Computed values

Crystal & Symmetry & Case & Functional & Result \\
\hline
NaBiAsBr & R3m, No. 160 & neutral bromine vacancy (V_Br), 28 atoms/cell & r2SCAN+D3(BJ) & mean outward NN displacement Δr around the defect 0.134 Å; maximum host-atom displacement 0.171 Å \\
Ca4PSbO(100) surface & I4mm, No. 107 & film thickness 4.5 Å & PBEsol & ionisation energy 2.60 eV \\